First-principles data

With r²SCAN, we obtain for tetragonal Fe3V2 (space group No. 139) an absorption of a small sphere in water (400 to 700 nm) of 9.6 μm²/μm³ and an absorption of a small sphere in water (700 to 1350 nm) of 5.1 μm²/μm³.
With r²SCAN, we obtain for orthorhombic Al2CaGe2Sr2 (space group No. 71) an absorption of a small sphere in water (400 to 700 nm) of 12 μm²/μm³ and an absorption of a small sphere in water (700 to 1350 nm) of 3.5 μm²/μm³.